Simulation summary

Within harmonic transition-state theory on optB88-vdW//rev-vdW-DF2, the reaction Al(N(CH3)2)(Me-amd)* → Al(N(CH3)2)* + Me-amd* on Al/Cu-terminated η2-CuAl(001) (axes b < c < a) (Me-amd: N,N'-dimethylacetamidinate) (remark: the same calculation in rev-vdW-DF2 missed its lab check on barriers; the saddle has no imaginary mode on a rigid slab; DFT didn't follow the whole path) is found to have a base-10 logarithm of the forward reaction rate constant in s⁻¹ at 200 °C of -1.3, a base-10 logarithm of the forward reaction rate constant in s⁻¹ at 300 °C of 1.1, a base-10 logarithm of the forward reaction rate constant in s⁻¹ at 400 °C of 2.7 and a log10 of the backward rate constant in site⁻¹ s⁻¹ at 300 °C and unit coverages of -0.5.
the first transition state in the aqueous cleavage of the Si-H bond of Si(OH)3-H by water (helped by NH3) (3 further explicit waters, etchant at 1 mol/L, associative path; at this point: Si-O forms and H transfer) was studied in ωB97M-V/SMD//B3LYP-D4, where its Si(central)–H(leaving) Wiberg index equals 0.80, its IAO partial charge of the central Si equals 1.62 e, its IAO charge on the leaving H equals -0.27 e and its Wiberg bond order of the Si–O bond being formed equals 0.39.
Within r2SCAN on r2SCAN+rVV10 geometries, one H2 molecule in SnO2 glass (remark: not checked against measurements; a learned potential made the glass; for the intact gas, which may also react with the glass) is found to have an energy of solution at the energetically preferred site (w.r.t. the free gas, negative means bound, median of 5 model cells) of 0.33 eV.
Within PBE0-D3(BJ)/SMD//B3LYP-D4 with 12 explicit outer waters, the aqueous half-reaction [Cu(NH3)3(H2O)3]³⁺ + e⁻ ⇌ [Cu(NH3)3(H2O)2]²⁺ + H2O (remark: the method's mean absolute error on like measurements is 0.19 V) is found to have an E° vs SHE of 2.37 V.